DFT results

1. isolated neutral Mg–Te diatomic system, lowest electronic state found, head-on collision, vs. center-of-mass energy: scalar-relativistic Hartree-Fock (remark: not checked against measurements; the basis may hold a barely bound electron too tightly) r_min(E = 3000 eV) 0.3575 Å
2. an isolated pair of neutral S and Sn atoms, lowest electronic state found, head-on collision, by centre-of-mass energy: scalar-relativistic CCSD(T) (remark: not checked against measurements) r_min(E = 1000 eV) 0.572 Å, r_min(E = 3000 eV) 0.3863 Å
3. isolated neutral Be–Ne diatomic system, lowest electronic state found, head-on collision, vs. center-of-mass energy: scalar-relativistic CCSD(T) (remark: not checked against measurements) r_min(E = 1000 eV) 0.1995 Å, r_min(E = 3000 eV) 0.1052 Å
4. isolated neutral Ca–Tl diatomic system, lowest electronic state found, head-on collision, vs. center-of-mass energy: scalar-relativistic r²SCAN (remark: not checked against measurements) r_min(E = 300 eV) 0.884 Å, r_min(E = 1000 eV) 0.642 Å, r_min(E = 3000 eV) 0.452 Å
5. an isolated pair of neutral Be and Sb atoms, lowest electronic state found, head-on collision, by centre-of-mass energy: scalar-relativistic CCSD(T) (remark: not checked against measurements) r_min(E = 1000 eV) 0.3718 Å, r_min(E = 3000 eV) 0.2318 Å
6. isolated neutral Sb–Te diatomic system, lowest electronic state found, head-on collision, vs. center-of-mass energy: scalar-relativistic MP2 (remark: not checked against measurements) r_min(E = 1 eV) 2.051 Å, r_min(E = 3 eV) 1.967 Å, r_min(E = 10 eV) 1.794 Å, r_min(E = 30 eV) 1.561 Å, r_min(E = 100 eV) 1.264 Å, r_min(E = 300 eV) 1.007 Å
7. isolated neutral Cl–Cd diatomic system, lowest electronic state found, head-on collision, vs. center-of-mass energy: scalar-relativistic r²SCAN (remark: not checked against measurements) r_min(E = 1 eV) 1.829 Å, r_min(E = 3 eV) 1.736 Å, r_min(E = 10 eV) 1.557 Å, r_min(E = 30 eV) 1.327 Å, r_min(E = 100 eV) 1.041 Å, r_min(E = 300 eV) 0.806 Å
8. pair of neutral Cd atoms in vacuum, lowest electronic state found, head-on collision, vs. center-of-mass energy: scalar-relativistic Hartree-Fock (remark: not checked against measurements) r_min(E = 1 eV) 2.592 Å, r_min(E = 3 eV) 2.197 Å, r_min(E = 10 eV) 1.831 Å, r_min(E = 30 eV) 1.536 Å, r_min(E = 100 eV) 1.244 Å, r_min(E = 300 eV) 0.973 Å
9. isolated neutral Ne–Xe diatomic system, lowest electronic state found, head-on collision, vs. center-of-mass energy: scalar-relativistic Hartree-Fock (remark: the same calculation in r2SCAN missed its lab check on noble gases' repulsion below 80 eV) r_min(E = 1000 eV) 0.509 Å, r_min(E = 3000 eV) 0.3382 Å
10. isolated neutral Cu–Mo diatomic system, lowest electronic state found, head-on collision, vs. center-of-mass energy: scalar-relativistic Hartree-Fock (remark: not checked against measurements) r_min(E = 3000 eV) 0.4284 Å
11. isolated neutral Si–Zr diatomic system, lowest electronic state found, head-on collision, vs. center-of-mass energy: scalar-relativistic Hartree-Fock (remark: not checked against measurements) r_min(E = 1 eV) 1.979 Å, r_min(E = 3 eV) 1.819 Å, r_min(E = 10 eV) 1.579 Å, r_min(E = 30 eV) 1.319 Å, r_min(E = 100 eV) 1.033 Å, r_min(E = 300 eV) 0.759 Å
12. an isolated pair of neutral He and Ni atoms, lowest electronic state found, head-on collision, by centre-of-mass energy: scalar-relativistic MP2 (remark: not checked against measurements; less sure, as one determinant describes the pair poorly) r_min(E = 3 eV) 1.187 Å
13. isolated neutral F–Tl diatomic system, lowest electronic state found, head-on collision, vs. center-of-mass energy: scalar-relativistic Hartree-Fock (remark: not checked against measurements) r_min(E = 300 eV) 0.741 Å, r_min(E = 1000 eV) 0.521 Å, r_min(E = 3000 eV) 0.3529 Å
14. isolated neutral Ir–Hg diatomic system, lowest electronic state found, head-on collision, vs. center-of-mass energy: scalar-relativistic LDA (remark: not checked against measurements; lacks spin-orbit coupling, which matters here) r_min(E = 1 eV) 2.062 Å, r_min(E = 3 eV) 1.954 Å, r_min(E = 10 eV) 1.769 Å, r_min(E = 30 eV) 1.546 Å, r_min(E = 100 eV) 1.276 Å
15. isolated neutral Ne–Cl diatomic system, lowest electronic state found, head-on collision, vs. center-of-mass energy: scalar-relativistic MP2 (remark: not checked against measurements; less sure, as one determinant describes the pair poorly) r_min(E = 1000 eV) 0.3671 Å
16. an isolated pair of neutral Ba and Ta atoms, lowest electronic state found, head-on collision, by centre-of-mass energy: scalar-relativistic r²SCAN (remark: not checked against measurements) r_min(E = 300 eV) 1.009 Å, r_min(E = 1000 eV) 0.754 Å, r_min(E = 3000 eV) 0.556 Å
17. isolated neutral Li–Bi diatomic system, lowest electronic state found, head-on collision, vs. center-of-mass energy: scalar-relativistic CCSD(T) (remark: not checked against measurements; lacks spin-orbit coupling, which matters here) r_min(E = 1 eV) 1.906 Å, r_min(E = 3 eV) 1.716 Å, r_min(E = 10 eV) 1.385 Å, r_min(E = 30 eV) 1.089 Å, r_min(E = 100 eV) 0.807 Å
18. isolated neutral Sn–Sb diatomic system, lowest electronic state found, head-on collision, vs. center-of-mass energy: scalar-relativistic r²SCAN (remark: not checked against measurements) r_min(E = 1 eV) 2.034 Å, r_min(E = 3 eV) 1.941 Å, r_min(E = 10 eV) 1.758 Å, r_min(E = 30 eV) 1.524 Å, r_min(E = 100 eV) 1.242 Å, r_min(E = 300 eV) 0.996 Å
19. isolated neutral Be–Lu diatomic system, lowest electronic state found, head-on collision, vs. center-of-mass energy: scalar-relativistic LDA (remark: not checked against measurements) r_min(E = 1000 eV) 0.381 Å, r_min(E = 3000 eV) 0.2442 Å
20. an isolated pair of neutral Cl and Cs atoms, lowest electronic state found, head-on collision, by centre-of-mass energy: scalar-relativistic Hartree-Fock (remark: not checked against measurements) r_min(E = 1000 eV) 0.596 Å, r_min(E = 3000 eV) 0.4013 Å
21. isolated neutral Be–Sr diatomic system, lowest electronic state found, head-on collision, vs. center-of-mass energy: scalar-relativistic MP2 (remark: not checked against measurements) r_min(E = 30 eV) 1.098 Å, r_min(E = 100 eV) 0.789 Å, r_min(E = 300 eV) 0.543 Å, r_min(E = 1000 eV) 0.3442 Å, r_min(E = 3000 eV) 0.201 Å
22. an isolated pair of neutral B and Ir atoms, lowest electronic state found, head-on collision, by centre-of-mass energy: scalar-relativistic Hartree-Fock (remark: not checked against measurements; lacks spin-orbit coupling, which matters here) r_min(E = 1 eV) 1.425 Å, r_min(E = 3 eV) 1.361 Å, r_min(E = 10 eV) 1.220 Å, r_min(E = 30 eV) 1.045 Å, r_min(E = 100 eV) 0.827 Å, r_min(E = 300 eV) 0.621 Å
23. isolated neutral Se–Mo diatomic system, lowest electronic state found, head-on collision, vs. center-of-mass energy: scalar-relativistic LDA (remark: not checked against measurements) r_min(E = 1000 eV) 0.625 Å, r_min(E = 3000 eV) 0.4508 Å
24. isolated neutral Cl–W diatomic system, lowest electronic state found, head-on collision, vs. center-of-mass energy: scalar-relativistic r²SCAN (remark: not checked against measurements) r_min(E = 300 eV) 0.825 Å, r_min(E = 1000 eV) 0.589 Å, r_min(E = 3000 eV) 0.4172 Å